harmonic transition-state theory on rev-vdW-DF2 run on the reaction HCN* → CH* + N* on Al-terminated Al3Ta(110) (remark: this method missed its lab check on barriers) finished: 200 °C forward rate constant, log10(k/s⁻¹) = 7.1, 300 °C forward rate constant, log10(k/s⁻¹) = 8.2, 400 °C forward rate constant, log10(k/s⁻¹) = 9.0, log10 of the reverse rate constant in s⁻¹ at 300 °C, per site at unit coverages = 4.0, log10 of the reaction probability per gas-surface collision at 300 °C = 0.0
harmonic transition-state theory on RPBE//rev-vdW-DF2 run on reaction Ti(N(CH3)2)3(Cp)* → Ti(cyclo[CCHCHCHCH])(N(CH3)2)3* + H* on Si-terminated C54-TiSi2(111) (remark: the surface itself rearranges; no saddle, as the path falls straight to the products; the reactant is unbound in this method, so this means little) finished: 200 °C forward rate constant, log10(k/s⁻¹) = -1.0, 300 °C forward rate constant, log10(k/s⁻¹) = 1.2, 400 °C forward rate constant, log10(k/s⁻¹) = 2.8
harmonic transition-state theory on rev-vdW-DF2 run on reaction H2O* + O* → 2 OH* on Al-terminated θ-CuAl2(001) (remark: this method missed its lab check on barriers) finished: log10 of the forward rate constant in s⁻¹ at 200 °C, per site at unit coverages = 12.2, log10 of the forward rate constant in s⁻¹ at 300 °C, per site at unit coverages = 12.3, log10 of the forward rate constant in s⁻¹ at 400 °C, per site at unit coverages = 12.3, log10 of the reverse rate constant in s⁻¹ at 300 °C, per site at unit coverages = 10.3
harmonic transition-state theory on optB88-vdW//rev-vdW-DF2 run on decomposition of adsorbed cyclo[CH(O)CH₂CH₂CHCHCH₂CH₂CH] to adsorbed 1,5-cyclooctadiene and adsorbed O on Ru(0001), cod: 1,5-cyclooctadiene (remark: the same calculation in rev-vdW-DF2 missed its lab check on barriers) finished: 200 °C forward rate constant, log10(k/s⁻¹) = 6.8, 300 °C forward rate constant, log10(k/s⁻¹) = 7.9, 400 °C forward rate constant, log10(k/s⁻¹) = 8.8, log10 of the reverse rate constant in s⁻¹ at 300 °C, per site at unit coverages = -1.0